Crystal, System, Functional, Remark, Solution energy (taking up bixbyite Lu2O3 and giving off monoclinic HfO2) [eV per Lu], E_vac offset change vs. undoped film (dopant-side face − far face) [eV]
freestanding (-111)-oriented monoclinic HfO2 (P21/c) thin film with a thickness of 6 cation layers, "bare, doped with 2 Lu for Hf and 1 O vacancy per 44 Å² cell, dopants in the outermost cation layer", PBEsol on r2SCAN+rVV10 geometries, not checked against measurements, -0.159, -0.87